Computed values

alpha-quartz silica, Cu–B complex (Cu<sub>i</sub>–B<sub>Si</sub>), charge +1, spin 1/2, about C1 symmetry, nucleus: O with 2 Si at 1.68 to 1.69 Å and 1 Cu at 1.93 Å, 1.93 Å from the atom with the most spin by DD-PBE0 on HSE06 geometries -> Fermi contact hyperfine coupling a<sub>iso</sub> of ¹⁷O -16.2 MHz, anisotropic ¹⁷O hyperfine coupling constant b (A∥ = a + 2b) -5.23 MHz, ¹⁷O quadrupolar coupling constant C<sub>Q</sub> 5.15 MHz, Voronoi spin population of the atom 0.023 electrons
monoclinic HfO2 (space group P21/c), Fe on Hf's site, charge +1, spin 5/2, about C1 symmetry, nucleus: O with 1 Fe at 1.87 Å and 2 Hf at 2.09 to 2.10 Å, 1.87 Å from the atom with the most spin by DD-PBE0 on HSE06 geometries -> Fermi contact hyperfine coupling a<sub>iso</sub> of ¹⁷O -3.05 MHz, anisotropic ¹⁷O hyperfine coupling constant b (A∥ = a + 2b) 3.71 MHz, ¹⁷O quadrupolar coupling constant C<sub>Q</sub> -5.63 MHz, Voronoi spin population of the atom -0.005 electrons
sapphire (alumina), vacancy–Si complex (Va<sub>O</sub>–Si<sub>Al</sub>), charge 0, spin 1/2, about C1 symmetry, nucleus: O with 1 Si at 1.81 Å and 3 Al at 1.88 to 1.98 Å, 1.81 Å from the atom with the most spin by DD-PBE0 on HSE06 geometries (remark: this charge is never the stable one) -> Fermi contact hyperfine coupling a<sub>iso</sub> of ¹⁷O -54.8 MHz, anisotropic ¹⁷O hyperfine coupling constant b (A∥ = a + 2b) -5.68 MHz, ¹⁷O quadrupolar coupling constant C<sub>Q</sub> -2.78 MHz, Voronoi spin population of the atom 0.035 electrons
InGaZnO4 (space group P2/m), Sn on Ga's site next to a vacancy of Zn, Ga and Zn ordered in rows, charge 0, spin 1/2, about C1 symmetry, nucleus: O with 1 Zn at 2.01 Å and 3 In at 2.14 to 2.18 Å, 2.72 Å from the atom with the most spin by DD-PBE0 on HSE06 geometries (remark: this charge is never the stable one) -> Fermi contact hyperfine coupling a<sub>iso</sub> of ¹⁷O -4.25 MHz, anisotropic ¹⁷O hyperfine coupling constant b (A∥ = a + 2b) -11.2 MHz, Voronoi spin population of the atom 0.060 electrons